Task: estimate the DFT (r2SCAN) result for an O atom (bonded to 4 Zn; 3.00 Å from the defect) at interstitial H (charge +1; as a hydroxyl; nearest metals Zn at 2.3 Å, Zn at 2.4 Å, Zn at 2.6 Å, Zn at 2.7 Å and Zn at 2.8 Å) in indium zinc oxide (amorphous, 1 In per 5 Zn) (remark: not checked against measurements; a learned potential made the glass; includes a lasting rearrangement of the glass; without the cell's charged background, about 0.2 eV higher per unit of positive charge; with the core hole its sign may differ).
Answer: ΔEB(O 1s, initial state) with respect to the pristine-film O average -0.06 eV and initial-state O 1s core-level shift (CLS) from the same atom's binding energy in the pristine structure 0.03 eV